Simulation summary

* zincblende ZnSe (F-43m, No. 216), $\mathrm{Sb_{Zn}}$ center, charge state +1, free-carrier scattering neglected, defect concentration 1 × 10²⁰ cm⁻³, T = 300 K, RTA: HSE06 (partly with r²SCAN force constants) + T-matrix and Boltzmann transport (remark: the same calculation in r2SCAN missed its lab check on dopants that give free carriers; the defect's scattering is probably a little low; from a small supercell, whose images affect the defect strongly) ν at 50% cumulative κ$_L$ 1.9 THz, phonon mean free path at 50% cumulative thermal conductivity 53 nm
* TaSi$_2$ (P6$_2$22, No. 180), $\mathrm{Cr_{i}}$ center: RPBE on r²SCAN geometries (remark: not checked against measurements) solution energy of Cr relative to bulk Cr 2.80 eV
* O vacancy with added H and OH near the interface of SiO2 on Si0.5Ge0.5(001) strained to Si, in the Si$_{0.5}$Ge$_{0.5}$, 0.3 Å away from interface 1: HISS (remark: one site in one model; a lower structure may be missing; not checked against measurements) passivation reaction energy (negative = exothermic) with H$_2$ and O$_2$ molecules as reservoirs, E$_F$ at mid-gap of Si$_{0.5}$Ge$_{0.5}$ -4.17 eV, passivation reaction energy (negative if exothermic) from H2O (Fermi level at mid-gap of Si0.5Ge0.5) -1.41 eV
* amorphous multicomponent oxide with In, Ga and Zn cations in a mole ratio of 5:1:3, Zn atom (bonded to 4 O; to 5 O without the defect; 2.27 Å from the defect) at an O vacancy (charge +2; the missing O was bonded to 1 In and 3 Zn; nearest metals Zn at 2.2 Å, In at 2.2 Å, Zn at 2.3 Å, Zn at 2.3 Å and In at 2.8 Å): HSE06 on r²SCAN geometries (remark: such values missed their lab check; a learned potential made the glass) C_Q (e²qQ/h) of ⁶⁷Zn 12.6 MHz